Calculated properties

With HSE06, we obtain for the (11-20) surface of AlB3N4 in R3m (5.4 Å film) a nearest-neighbor distance averaged over all atoms of 1.470 angstrom, a height difference between the highest and lowest nuclei in the film of 4.875 angstrom and a shortest interatomic distance d$_{min}$ of 1.396 angstrom. With r²SCAN, we obtain for a neutral In-on-P antisite ($\mathrm{In_{P}}$) (site 4 of 4) in In$_{8}$P$_{4}$As$_{3}$Sb in P3m1, No. 156 (48-atom simulation cell) a mean outward NN displacement Δr around the defect of 0.157 angstrom and a greatest distance moved by any host atom of 0.218 angstrom. With AM05, we obtain for Y at the vanadium position ($\mathrm{Y_{V}}$) in zircon-type scandium vanadate (1 in every 6 substituted) (remark: doubtful: it includes the strain energy of another functional's geometry) a substitution energy of 2.53 eV. Calculations on the (110) surface plane of NbAlC in P4/nmm, No. 129 (8.9-Å-thick slab) with PBEsol yield a work function Φ of 3.87 eV. With BEEF-vdW, we obtain for In at the Pt position ($\mathrm{In_{Pt}}$) in Pt$_{2}$CuAl in P4/mmm, No. 123 (1 in every 16 substituted) (remark: doubtful: it includes the strain energy of another functional's geometry) a substitution energy of 1.74 eV. With PBEsol, we obtain for the (11-20) surface of NiAgAl3 in R3m (7.1 Å film) a work function Φ of 4.19 eV. Calculations on F at the O position ($\mathrm{F_{O}}$) (site 2 of 3) in Sr$_{2}$TiPbO$_{6}$ in P2$_{1}$/c, No. 14 (1 in every 24 substituted) with HSE06 yield a calculated largest gap near E$_{F}$ of 2.154 eV and a calculated HOMO-LUMO gap of 0.000 eV. Calculations on ordered GeS$_{0.5}$Te$_{0.5}$ in P2$_{1}$/m, No. 11 with MVS yield a calculated bandgap of 0.65 eV. With HSE06, we obtain for the (10$\bar{1}$0) surface plane of Y$_{3}$CuAl$_{3}$Ge$_{2}$ in P$\bar{6}$2m, No. 189 (12.0-Å-thick slab) a near-Fermi-level density of states (DOS, window half-width ≈ 0.2 eV) of 0.359 states/eV per atom. Calculations on CoCu$_{2}$Al$_{8}$ in C2/m, No. 12 with PBEsol yield a bulk modulus of 104 GPa. Calculations on Ni$_{2}$P$_{2}$O$_{7}$ (nickel(II) pyrophosphate) in C2/m, No. 12 with BEEF-vdW (remark: not the ground state) yield a largest local magnetic moment (spin contribution) of 1.658 μB. With PBEsol, we obtain for ZnTa2O6 in P42/mnm (remark: without LO-TO splitting) a highest-frequency Γ mode without LO–TO splitting of 875 cm^-1. Calculations on a neutral As interstitial ($\mathrm{As_{i}}$) in Ga$_{7}$P$_{3}$As$_{3}$Sb in Cm, No. 8 (42-atom simulation cell) with LDA yield a calculated HOMO-LUMO gap of 0.000 eV. With r²SCAN, we obtain for Ga5P2As2Sb in Cm a crystallographic density D$_{x}$ of 4.968 g/cm³, a nearest-neighbor distance averaged over all atoms of 2.418 angstrom, an a-axis lattice constant of 13.29 angstrom, a b-axis lattice constant of 4.011 angstrom, a unit-cell parameter c of 9.828 angstrom and a lattice parameter β (conventional cell) of 119.5 °. With N12-SX, we obtain for the (100) surface plane of Hg$_{3}$STe$_{2}$ in I$\bar{4}$m2, No. 119 (6.7-Å-thick slab) a calculated E$_{g}$^dir of 1.078 eV. With HISS, we obtain for Hf$_{2}$MnCo$_{3}$ in R$\bar{3}$m, No. 166 a net magnetic moment μ of 1.00 Bohr magnetons per atom. Calculations on KSmPdO$_{3}$ in C2/m, No. 12 with PBEsol+U+D3(BJ)-ATM yield a net magnetic moment μ of 0.83 Bohr magnetons per atom. Calculations on the (10-11) surface of Ta6Ni7 in R-3m (12.3 Å film) with HSE06 yield a near-Fermi-level density of states (DOS, window half-width ≈ 0.2 eV) of 0.668 states/eV per atom. Calculations on Ta3Fe in Pm-3n with BEEF-vdW yield a near-Fermi-level density of states (DOS, window half-width ≈ 0.4 eV) of 0.797 states/eV per atom. With r²SCAN, we obtain for Sc substituting for Y in SrY2Sn9 in P4/mmm (1 in 4) a substitution energy of 0.74 eV. With rMS-RPBEl, we obtain for Ag$_{3}$Hg$_{2}$In$_{3}$Se$_{8}$ in P$\bar{4}$, No. 81 (remark: doubtful: it includes the strain energy of another functional's geometry) a heat of formation of -0.30 eV per atom. With r²SCAN, we obtain for beta-MoB2 in R-3m a near-Fermi-level density of states (DOS, window half-width ≈ 0.4 eV) of 0.285 states/eV per atom. Calculations on the (11$\bar{2}$0) surface plane of KInSbH in R3m, No. 160 (11.3-Å-thick slab) with HSE06 yield a height difference between the highest and lowest nuclei in the film of 9.729 angstrom and a shortest interatomic distance d$_{min}$ of 1.813 angstrom. With PET-OMAD-S (machine-learned potential), we obtain for a neutral In interstitial in Au3In4Sb2 in P3m1 (36-atom cell, from the pure elements) (remark: doubtful: the cell, or its vacuum, may be too small for this result) an energy of formation of 1.34 eV.